Computed values

NiAs-type scandium monotelluride, (10$\bar{1}$0) facet, 14.0 Å film / PBEsol / average nearest-neighbour interatomic distance: 2.863 angstrom / slab thickness between the outermost nuclei: 12.92 angstrom / minimum interatomic distance: 2.806 angstrom
TaWN$_{2}$ (P$\bar{6}$m2), (11$\bar{2}$0) facet, 4.3 Å film / PBEsol / average nearest-neighbour interatomic distance: 2.090 angstrom / slab thickness between the outermost nuclei: 2.758 angstrom / minimum interatomic distance: 2.043 angstrom
SnGeS$_{2}$Se$_{2}$ (Pm), two-dimensional (2D) nanosheet, 4 layers / PBE+D3(BJ) / average nearest-neighbour interatomic distance: 2.526 angstrom / out-of-plane distance between the outermost atoms: 20.70 angstrom / mean spacing of neighbouring layers: 5.889 angstrom
MnP-type NiSi (Pnma), (001) surface, 11.1 Å film / PBEsol / average nearest-neighbour interatomic distance: 2.260 angstrom / slab thickness between the outermost nuclei: 9.674 angstrom / minimum interatomic distance: 2.228 angstrom
2H-MoTe2 (P63/mmc), sheet, 1 layer / rev-vdW-DF2 / average nearest-neighbour interatomic distance: 2.731 angstrom / out-of-plane distance between the outermost atoms: 3.623 angstrom / unit-cell parameter a: 3.539 angstrom
Sc$_{2}$AlN$_{3}$ (C2/c), (010) facet, 13.9 Å film / PBEsol / average nearest-neighbour interatomic distance: 2.070 angstrom / slab thickness between the outermost nuclei: 12.38 angstrom / minimum interatomic distance: 1.951 angstrom
FeB-type lanthanum monosilicide (Pnma), (001) facet, 8.9 Å film / LDA / average nearest-neighbour interatomic distance: 2.743 angstrom / slab thickness between the outermost nuclei: 7.209 angstrom / minimum interatomic distance: 2.433 angstrom
Na$_{4}$ZnCdS$_{4}$ (I222), (001) facet, 21.8 Å film / r2SCAN / average nearest-neighbour interatomic distance: 2.549 angstrom / slab thickness between the outermost nuclei: 19.31 angstrom / minimum interatomic distance: 2.375 angstrom